First-principles data

Task: estimate the PBE+D3(BJ) result for In₂B₂PAs₃ (R3m, no. 160).
Answer: DOS within ~0.2 eV of EF 0.178 states/eV per atom

Task: estimate the revTPSS result for HgSnSe2 (R-3m).
Answer: DOS within ~0.2 eV of EF 0.382 states/eV per atom and mean Fermi speed 6.171 10⁵ m/s

Q: What does r²SCAN+rVV10 give for PtNi3Ge4 (Pm) (on the lattice of PtNi3Si4)?
A: The DOS within ~0.2 eV of EF is 0.258 states/eV per atom.

Q: What does r²SCAN give for Nb₂CN (P4/nmm, no. 129) ([001] axis strained uniaxially by +4.5%)?
A: The DOS within ~0.2 eV of EF is 0.455 states/eV per atom.

Q: What does GGA-PBE give for CuIn₃ (P4/mmm, no. 123) (remark: doubtful)?
A: The DOS within ~0.2 eV of EF is 0.384 states/eV per atom.

Task: estimate the r²SCAN result for HfZr₂TiN₄ (Pmm2, no. 25).
Answer: DOS within ~0.2 eV of EF 0.362 states/eV per atom

Task: estimate the WC result for CuBi (R3̄m, no. 166) (cell parameters taken from CuIn).
Answer: DOS within ~0.2 eV of EF 0.298 states/eV per atom and mean Fermi speed 14.21 10⁵ m/s

Q: What does LDA give for AlB2-type ScB₂?
A: The DOS within ~0.2 eV of EF is 0.309 states/eV per atom and the mean Fermi speed is 5.995 10⁵ m/s.

Task: estimate the AM05 result for InTe (Fm3̄m, no. 225) (at 4 gigapascals).
Answer: DOS within ~0.2 eV of EF 0.412 states/eV per atom

Task: estimate the TPSS result for Mo₂GeSi₃ (Amm2, no. 38).
Answer: DOS within ~0.2 eV of EF 0.087 states/eV per atom

Task: estimate the revPBE result for ZrMoCN (R3m).
Answer: DOS within ~0.2 eV of EF 0.386 states/eV per atom and mean Fermi speed 4.848 10⁵ m/s

Task: estimate the GGA-PBEsol result for Si5CGe4 (R3m).
Answer: DOS within ~0.2 eV of EF 0.091 states/eV per atom

Q: What does WC give for Rb₂KVF₆ (Fm3̄m, no. 225)?
A: The DOS within ~0.2 eV of EF is 0.755 states/eV per atom, the near-EF spin polarization is 100 % and the maximum atom-resolved spin moment is 1.494 μ_B.

Q: What does GGA-PBEsol give for Si2CGe (P3m1)?
A: The DOS within ~0.2 eV of EF is 0.212 states/eV per atom.

Task: estimate the r²SCAN result for CsLaTi₂S₆ (P6̄m2, no. 187) (at 1.5 gigapascals).
Answer: DOS within ~0.2 eV of EF 0.221 states/eV per atom

Q: What does WC give for Ba₃Hf₃Al₂ (P4̄m2, no. 115) (at 3 gigapascals)?
A: The DOS within ~0.2 eV of EF is 1.193 states/eV per atom.